DFT results

[HSE06] Al2 Na2 S3 Se1 [#5]: calculated minimum direct band gap = 4.476 eV, directionally averaged hole effective mass (harmonic mean) = 1.576 m0